Computed values

compound & system & functional & remark & result \\
\hline
amorphous InGaZnO_x (In/Ga/Zn molar ratio 4/1/1) & O atom (bonded to 1 In, 1 Ga and 2 Zn; 3.59 Å from the defect) at interstitial H (charge -1; as H on metal; nearest metals In at 1.8 Å, In at 2.5 Å, In at 2.9 Å, Zn at 3.3 Å and Zn at 3.5 Å) & r2SCAN & such values missed their lab check; a learned potential made the glass; usually not the lowest form at this charge; includes a lasting rearrangement of the glass & ¹⁷O C_Q 2.96 MHz; EFG asymmetry parameter η 0.45 \\
low-density amorphous InGaZnO$_{4}$ (5.24 g/cm³) & Ga atom (bonded to 4 O; 3.80 Å from the defect) at an O vacancy holding one H (charge +1; as H on metal; the missing O was bonded to 1 In, 1 Ga and 1 Zn; nearest metals In at 2.1 Å, Zn at 2.4 Å, Ga at 3.3 Å, In at 3.5 Å and Zn at 3.7 Å) & LAK on r2SCAN geometries & such values missed their lab check; a learned potential made the glass; includes a lasting rearrangement of the glass; the sign means little, as η is near 1 & ⁷¹Ga NMR quadrupolar coupling parameter C_Q -13.0 MHz \\
a-SiO$_{2}$ with a surface OH coverage of 4.1 per nm² & reaction O-H* + Ru(EtCp)2 → O-Ru(EtCp)* + EtCpH (Ru(EtCp)2 = bis(ethylcyclopentadienyl)ruthenium) at a full inhibitor layer of trimethoxy(phenyl)silane (bound by SiPh(OMe)3 + H* → SiC8H11O2* + CH4O; 2.1 per nm²), cell footprint 1.45 nm² & HSE06-D3(BJ)//r2SCAN+rVV10 & not checked against measurements; one patch of a glass that a learned potential made; the slab has a lower form & transition-state energy relative to the separated reactants 2.46 eV; activation energy E$_{a}$ referenced to the adsorbed state 3.23 eV; ΔE, separated reactants → adsorbed products 1.67 eV; overall energy change of reaction from isolated reactants to isolated products 1.99 eV \\
the reaction SiI2OC(CH3)(CHC(CH3)(O))* → acac* + SiI2* on Si-terminated IrSi(011) (axes b < a < c) & acac: acetylacetonate & r2SCAN+rVV10//rev-vdW-DF2 & the same calculation in rev-vdW-DF2 missed its lab check & reaction barrier measured from the adsorbed reactant 1.37 eV \\